MnGeSe₄ in P2/m, #10 by r2SCAN+rVV10 → single-layer total magnetization 2.87 μB per formula unit, layer height h from lowest to highest nucleus 2.92 Å, d_interlayer (bulk) 5.98 Å, closest interlayer contact distance 3.63 Å
lithium tantalum fluoride LiTaF₆ in R3̄, #148, native F interstitial, at the chemical potential limit most favorable to the defect by r2SCAN with HSE06 band edges → defect formation energy ΔH_D,q (q = +1, E_F = E_V) 0.47 eV, defect formation energy ΔH_D,q (q = 0, E_F = E_V) 1.91 eV, defect formation energy ΔH_D,q (q = -1, E_F = E_V) 5.19 eV
gallium oxide GaO in P4₁2₁2, #92, O vacancy by r2SCAN with HSE06 band edges → (0/2+) defect level above the top of the valence band 1.42 eV, (0/2+) defect level below the bottom of the conduction band 3.45 eV, (1-/0) defect level above the top of the valence band 3.77 eV, (1-/0) defect level below the bottom of the conduction band 1.10 eV, (2-/1-) defect level above the top of the valence band 4.13 eV, (2-/1-) defect level below the bottom of the conduction band 0.73 eV
wurtzite CdTe in P63mc, Cd on Te's site by r2SCAN+rVV10 with HSE06 band edges → PL band width W(300 K) for hole capture by the +1 state 0.34 eV
barium iridium oxide BaIr₂O₆ in P3̄1m, #162, (0001) face, outermost layer a half-occupied layer of Ba, subsurface 3 O by r²SCAN → azimuthally averaged tensile surface stress -0.5 N/m
barium niobium oxide Ba₄Nb₂O₉ in P6₃/m, #176, (0001) face, outermost layer a half-occupied layer of Ba, subsurface 3 O by r²SCAN → azimuthally averaged tensile surface stress 0.3 N/m
V₁.₅Mo₁.₅B₂ in P4/mbm, #127, random mixed crystal by r²SCAN → mean atomic volume 10.6 Å3/atom
CaPdP₂O₇ in Imma, #74, native O interstitial, at the chemical potential limit most favorable to the defect by r2SCAN with HSE06 band edges (remark: further charges may be stable) → defect formation energy ΔH_D,q (q = -1, E_F = E_V) 4.11 eV, defect formation energy ΔH_D,q (q = -2, E_F = E_V) 6.66 eV